Computed values

When the (301) surface of TiTa8 in I4/mmm is calculated with DFT-PBEsol, the surface formation energy is 2.51 J m⁻².
When a (301)-oriented surface of neodymium manganite in Pnma is calculated with DFT (r2SCAN) (remark: may be polar), the surface formation energy is 1.25 J m⁻².
When the (0001) surface of Bi2TeSe2 in R3m is calculated with r²SCAN+rVV10, the surface formation energy is 0.17 J m⁻².
We ran DFT (r2SCAN) on a (100)-oriented surface of rhodium(III) oxide(II) and found that its surface formation energy is 1.57 J m⁻².